formula  space group  measured  method  remark  formation energy [eV/atom]
BiGa3Ge2Se8  C222  -  GGA-PBE  -  -0.2
CdCl5Cs3  I4/mcm  -  GGA-PBEsol  -  -1.7
AlBiO6Sr2  Fm-3m  -  r²SCAN  -  -2.5
Ba2F8PbSn  P4mm  -  PBE+D3(BJ)  -  -3.1
ZrWTi2O8  Pmmm  -  DFT-LDA  doubtful: it includes the strain energy of another functional's geometry  -3.1
iron orthovanadate  Immm  FeVO4 (P-1): formation enthalpy -277.72 kcal/mol (298 K)  LAK  doubtful: it includes the strain energy of another functional's geometry  -2.1
Ge3Hf3N8  R3  -  PET-MAD-S 1.6 (machine-learned potential)  -  -0.8
titanium monoarsenide  F-43m  TiAs (P63/mmc): formation enthalpy -149.7 kJ/mol  GGA-PBE  -  -0.3